DFT results

According to HISS, an O dangling bond (backed by one Si) with Cl in place of the O near the interface of SiO2 on Si(001) (model 3) (5.4 Å into the amorphous SiO2 from interface 1) (remark: one site in one model; shallow levels aren't counted) has a stable charge across the gap of Si of 0.00 e.
According to TASK, an O vacancy near the interfaces of HfO2 over SiO2 on Si(110) (2.5 Å into the amorphous SiO2 from interface 1, the upper (110) face of Si against SiO2, at a site bonded to 2 Si) (remark: one site in one model; shallow levels aren't counted) has a stable charge across the gap of Si of 0.00 e.